DFT results

trigonal CsTlFe2I8 (P-3) by r2SCAN+U+rVV10 => electron effective mass in the ab plane 12 m_0, conduction-band effective mass along c 21 m_0
Ba3As4 (Fdd2) by r2SCAN+rVV10 => effective mass of electrons along the crystallographic a axis 0.40 m_0, electron effective mass along b 0.97 m_0, conduction-band effective mass along c 1.5 m_0
LiNbO3-type MnTiO3 by r2SCAN+U => electron effective mass in the ab plane 4.0 m_0, conduction-band effective mass along c 2.7 m_0
monoclinic Pb2Cu10O4(SeO3)4Cl7 (Cm) by r2SCAN+rVV10 => electron effective mass along b 2.2 m_0, out-of-plane (⊥ ab) electron effective mass m* 17 m_0, effective mass of electrons along the crystallographic a axis 23 m_0
monoclinic Sr2AuRhO6 (C2/m) by DFT (r2SCAN) => electron effective mass along b 4.0 m_0, effective mass mn* for electrons 4° away from the c axis 6.1 m_0, electron effective mass m* along a direction tilted 4° from the reciprocal axis a* 13 m_0
tetragonal ZrTaVO6 (P42nm) by r2SCAN+U => electron effective mass in the ab plane 7.8 m_0, conduction-band effective mass along c 3.0 m_0
monoclinic CsRbSiS3 (C2/m) by r2SCAN+rVV10 => effective electron mass at 14° to the [101] direction 0.74 m_0, electron effective mass along b 1.2 m_0, effective electron mass at 8° to the [10−1] direction 4.0 m_0
Cs2Rb3NaCl6 (C2/m) by r2SCAN+rVV10 => electron effective mass at 4° from the normal to the ab plane 0.43 m_0, effective electron mass at 4° to the a direction 0.44 m_0, electron effective mass along b 0.45 m_0